cubic perovskite CsF₃Hg (at 5 GPa) was studied in WC, where its conduction-band effective mass equals 0.35 m_0.
half-Heusler AuScSn was studied in PET-OMAD-S (machine-learned potential), where its bulk modulus equals 94 GPa.
C₄Ta₂TiV (space group P4/mmm, tetragonal) was studied in MACE-MPA-0 (machine-learned potential), where its Voigt–Reuss–Hill shear modulus equals 214.9 GPa, its aggregate Young's modulus Y (VRH) equals 529.5 GPa, its stiffness matrix element C11 equals 697.9 GPa, its stiffness matrix element C12 equals 149.7 GPa, its stiffness matrix element C13 equals 137.2 GPa and its stiffness matrix element C33 equals 721.5 GPa.
Ca₂IP (space group R3̄m, rhombohedral) was studied in HSE06@PBE, where its computed band gap equals 2.43 eV.
Within DFT-PBEsol, B2 cobalt aluminide (space group Pm3̄m, cubic) is found to have an electron-phonon coupling constant λ of 0.063 and a 300 K electron mean free path of 64.00 nm.
Within DFT (r2SCAN), δ′-NbN (space group P63/mmc) (remark: without LO-TO splitting) is found to have a highest-frequency Γ mode without LO–TO splitting of 665 cm-1.
MgO₃Zn₂ (space group P3m1, trigonal) (+1.5% [0001] uniaxial strain) was studied in PBEsol on HSE06 bands + SOC, where its electron mobility averaged over all directions at 300 K equals 211.3 cm²/(V s), its electron mobility along the stress direction at 300 K equals 223.5 cm²/(V s) and its mean electron mobility transverse to the applied stress at 300 K equals 205.2 cm²/(V s).
Within DFT-PBEsol, wurtzite BeO (space group P63mc) is found to have a stiffness matrix element C33 of 474.2 GPa, a stiffness matrix element C44 of 136.9 GPa, a Poisson's ratio (Voigt–Reuss–Hill average) of 0.213, an aggregate compressional wave velocity VP of 11.84 km s⁻¹, a vt (polycrystal) of 7.149 km s⁻¹ and a Debye temperature derived from elastic moduli of 1237 K. In experiments on BeO (P63mc), the C33 is 492 GPa (bromellite), the C44 is 153 GPa (bromellite, 298 K), the Poisson's ratio is 0.26 (hexagonal, ceramic, 99.5% pure), the longitudinal speed of sound is 12.05 km/s (bromellite, polycrystal, 298 K, ultrasonic interferometry), the transverse speed of sound is 7.3 km/s and the Debye temperature is 1173 K (approximate).
Within PET-OMAD-S (machine-learned potential), Al₄Pt (space group I4/mmm, tetragonal) is found to have an average volume per atom of 15.4 Å3/atom.
MgTe₄Zn₃ (space group I4̄2m, tetragonal) was studied in DFT-PBEsol, where its conduction-band effective mass equals 0.11 m_0.
C₂HfNZr₂ (space group P3m1, trigonal) was studied in DFT-PBEsol, where its bulk modulus equals 250 GPa.
BaSi (barium monosilicide) (space group Cmcm, orthorhombic) was studied in DFT (r2SCAN), where its DOS within ~0.2 eV of EF equals 0.230 states/eV per atom, its average Fermi velocity equals 3.110 10⁵ m/s, its direction-averaged Drude plasma frequency equals 1.619 eV and its direction-averaged ρλ equals 80.84 10⁻¹⁶ Ω m².